Calculated properties

When the (110) surface plane of Au-Zn compound Au5Zn2 (C2/c, No. 15) (9.1 Å film) is calculated with HSE06, the E_vac − EF is 4.73 eV.